First-principles data

HSE06 hybrid DFT predicts that Cd(OH)Br (cadmium hydroxybromide) (P6₃mc) has a computed minimum vertical gap between the valence and conduction bands of 2.89 eV.
PBEsol, harmonic gives Li3Mo2N4 (R-3m) a lowest Γ-point optical phonon frequency (PBEsol, negative if imaginary) of 79 1/cm, a highest zone-centre vibrational frequency in PBEsol neglecting LO–TO splitting of 752 1/cm, a lowest phonon frequency at cell-doubling q-points (PBEsol, negative if imaginary) of 41 1/cm, a most negative imaginary-mode wavenumber calculated with the PBEsol functional (0 if none) of 0 1/cm, an upper edge of the PBEsol phonon spectrum of 752 1/cm and an average phonon wavenumber in GGA-PBEsol of 452 1/cm.